RPBE run on B segregated to the Σ3(110) twist grain boundary of bcc W, one impurity atom per 0.85 nm² (remark: the same calculation in r2SCAN missed its lab check) finished: segregation energy from an interstitial site in bulk W (negative if bound) (most stable site) = -1.50 eV